## unsupported (100) nanosheet comprising 3 cationic layers of m-ZrO₂ (P21/c), unpassivated
r2SCAN+rVV10 results
remark: not checked against measurements
cation sublattice layer spacing L1–L2 (L1 at the face with the higher vacuum level E_vac): 2.245 Å
cation sublattice layer spacing L2–L3 (L1 at the face with the higher vacuum level E_vac): 2.700 Å

## D513 Ni2Al3(11-20) under a thin melt-quenched TiN layer, surface cell of 135 Å², layer of 44 atoms/nm², ensemble average over 2 samples
r2SCAN results
remark: a learned potential made the layer
average Al-N bonding distance, added atoms to substrate atoms: 1.99 Å
average Al-Ti bonding distance, added atoms to substrate atoms: 2.92 Å
average Ni-N bonding distance, added atoms to substrate atoms: 1.99 Å
average Ni-Ti bonding distance, added atoms to substrate atoms: 2.85 Å

## an isolated pair of neutral Kr and Ag atoms, lowest electronic state found, head-on collision, by centre-of-mass energy
scalar-relativistic ωB97M-V results
remark: not checked against measurements
distance of closest approach r0 at E = 1000 eV: 0.664 Å
distance of closest approach r0 at E = 3000 eV: 0.4708 Å

## Al₂O₃ film on the Al₀.₂₅Ga₀.₇₅N(0001) substrate, O atom (bonded to 3 Al at 1.73 to 1.89 Å; 2.7 Å from the defect's centre; 5.2 Å into the amorphous Al2O3 from the interface at the Ga face (0001) of Al0.25Ga0.75N) at an O vacancy (charge +2; 3.2 Å into the amorphous Al2O3 from the interface at the N face (000-1) of Al0.25Ga0.75N) in a stack
r2SCAN ΔSCF on HSE06 geometries results
remark: atoms' shifts narrowly missed their lab check; one small model of the interface; the glass has partly ordered; includes a wider rearrangement of the stack; atoms move off their sites
EB(O 1s, with defect) − EB(O 1s, same atom without defect): 1.36 eV

## the reaction C2H6* → 2 CH3* on Cu(111)
harmonic transition-state theory on rev-vdW-DF2 results
remark: this method missed its lab check on barriers
log10 kf(200 °C) in s⁻¹: -17.9
log10 kf(300 °C) in s⁻¹: -12.8
log10 kf(400 °C) in s⁻¹: -9.2
log10 kb (s⁻¹ per site, unit coverages) at 300 °C: -2.3
log10 of the reaction probability per incident gas molecule at 300 °C: -24.7

## amorphous Ga2O3
r2SCAN results
remark: a learned potential made the glass; sensitive to soft modes
ionic part of the static dielectric constant: 7.9

## amorphous InGaZnO4 of low density (4.75 g/cm³), In atom (bonded to 5 O; 3.84 Å from the defect) at interstitial H (charge +1; as a hydroxyl; nearest metals Ga at 2.4 Å, Zn at 2.6 Å, Ga at 3.2 Å, In at 3.2 Å and Ga at 3.4 Å)
HSE06 on r2SCAN geometries results
remark: such values missed their lab check, which had only other elements; a learned potential made the glass; includes a lasting rearrangement of the glass
¹¹⁵In NMR quadrupolar coupling parameter C_Q: 243 MHz

## Ni3Sn [Pmmn], with the a axis shorter than b
LAK results
remark: not checked against measurements
areal ballistic conductance for transport normal to the (001) plane: 0.747 ×10¹⁵ S/m²
areal ballistic conductance for transport normal to the (100) plane: 0.761 ×10¹⁵ S/m²
areal ballistic conductance for transport normal to the (010) plane: 0.669 ×10¹⁵ S/m²
areal ballistic conductance for transport normal to the (110) plane: 0.753 ×10¹⁵ S/m²
areal ballistic conductance for transport normal to the (101) plane: 0.800 ×10¹⁵ S/m²
areal ballistic conductance for transport normal to the (011) plane: 0.695 ×10¹⁵ S/m²